Formula; Space group; Case; Theory; Remark; Result; expt.
orthorhombic Nb2 Si6 W1; C222, No. 21; neutral niobium-on-tungsten antisite (NbW), 36-atom cell, chemical potentials of the pure elements; HSE; doubtful: it includes the strain energy of another functional's geometry; formation energy -0.98 eV; -
LaSc2Al3; P4/mmm; -; HSE12s+SOC; -; density of states within about 0.2 eV of the Fermi level 0.411 states/eV per atom; -
tetragonal In2 Mg1 Zr9; P4/mmm, No. 123; neutral nitrogen interstitial (Nᵢ), 24-atom simulation cell; r²SCAN; -; largest shift of a host atom 0.066 Å; -
hexagonal Bi1 N2 S1 Ti4(112̄0) surface; P6̄m2, No. 187; 4.8 Å slab; HSE; doubtful: it includes the strain energy of another functional's geometry; surface energy 1.41 J/m2; -
rhombohedral Ca4 Pt3; R3̄m, No. 166; neutral platinum self-interstitial (Ptᵢ), 28-atom host supercell, Pt-rich regime; N12; doubtful: it includes the strain energy of another functional's geometry; formation energy -1.25 eV; -
tetragonal Ru2 W1 Zn1(110) surface; P4/mmm, No. 123; 8.6 Å slab; r2SCAN+D3(BJ)-ATM; -; surface energy 2.74 J/m2; -
orthorhombic Ta₂O₅ (tantalum pentoxide); Pmmn, No. 59; -; DSH; -; "theoretical widest gap near the Fermi level 4.919 eV; theoretical gap between filled and empty levels 4.919 eV"; Ta2O5 (phase not stated): band gap 3.9 eV
hexagonal B6 Nb1 Sc2; P6/mmm, No. 191; neutral missing boron atom (VB), 27-atom cell, chemical potentials of the pure elements; r²SCAN; -; formation energy 3.77 eV; -